Calculations on amorphous Te58S32Si10 with r2SCAN with HSE06's shift (remark: a learned potential made the glass; this method failed a lab check: Tauc gap, between like materials) yield a calculated Tauc band gap of 0.793 eV.

Calculations on amorphous Sb44Se39Te17 with r2SCAN with HSE06's shift (remark: a learned potential made the glass; this method failed a lab check: Tauc gap, between like materials) yield a calculated Tauc band gap of 0.960 eV.

With r2SCAN with HSE06's shift, we obtain for amorphous Al0.64Si0.25B0.11O0.83N0.53 (remark: a learned potential made the glass) a calculated Tauc band gap of 5.00 eV and an index of refraction at 633 nm of 1.784.

Calculations on amorphous Zr58Hf15Sc14Ta13 oxide with r2SCAN with HSE06's shift (remark: a learned potential made the glass) yield a calculated Tauc band gap of 4.94 eV and an index of refraction at 633 nm of 2.174.

With r2SCAN with HSE06's shift, we obtain for amorphous Sb45Te40Si15 (remark: a learned potential made the glass; this method failed a lab check: Tauc gap, between like materials) a calculated Tauc band gap of 0.580 eV.

With r2SCAN with HSE06's shift, we obtain for amorphous Ge48Se46S6 (remark: a learned potential made the glass; this method failed a lab check: Tauc gap, between like materials) a calculated Tauc band gap of 0.888 eV.

Calculations on amorphous ZrO2-SiO2-HfO2 (molar ratio 64:20:16) with r2SCAN with HSE06's shift (remark: a learned potential made the glass) yield a calculated Tauc band gap of 5.32 eV and an index of refraction at 633 nm of 2.037.

With r2SCAN with HSE06's shift, we obtain for amorphous Ge50Te34S16 (remark: a learned potential made the glass; this method failed a lab check: Tauc gap, between like materials) a calculated Tauc band gap of 0.461 eV.

With r2SCAN with HSE06's shift, we obtain for amorphous Si oxynitride with 61% N (remark: a learned potential made the glass) a calculated Tauc band gap of 4.72 eV and an index of refraction at 633 nm of 1.831.

Calculations on amorphous Al62Ge27Zr11 oxide with r2SCAN with HSE06's shift (remark: a learned potential made the glass) yield a calculated Tauc band gap of 5.18 eV and an index of refraction at 633 nm of 1.776.

Calculations on amorphous Ta2O5–ZrO2–La2O3 (39.7 mol% Ta2O5, 41.3 mol% ZrO2, 19 mol% La2O3) with r2SCAN with HSE06's shift (remark: a learned potential made the glass) yield a calculated Tauc band gap of 4.83 eV and an index of refraction at 633 nm of 2.115.

With r2SCAN with HSE06's shift, we obtain for amorphous Te43As29Si16Sb12 (remark: a learned potential made the glass; this method failed a lab check: Tauc gap, between like materials) a calculated Tauc band gap of 0.884 eV.

With r2SCAN with HSE06's shift, we obtain for amorphous HfO2–TiO2–WO3 (57 mol% HfO2, 23 mol% TiO2, 20 mol% WO3) (remark: a learned potential made the glass) a calculated Tauc band gap of 4.08 eV and an index of refraction at 633 nm of 2.111.

With r2SCAN with HSE06's shift, we obtain for amorphous HfO2–TiO2–Y2O3 (56.4 mol% HfO2, 33.1 mol% TiO2, 10.5 mol% Y2O3) (remark: a learned potential made the glass) a calculated Tauc band gap of 4.53 eV and an index of refraction at 633 nm of 2.145.

With r2SCAN with HSE06's shift, we obtain for amorphous Ge16Te52Se32 (remark: a learned potential made the glass; this method failed a lab check: Tauc gap, between like materials) a calculated Tauc band gap of 0.715 eV.

With r2SCAN with HSE06's shift, we obtain for amorphous Se64Ge19As17 (remark: a learned potential made the glass; this method failed a lab check: Tauc gap, between like materials) a calculated Tauc band gap of 1.76 eV.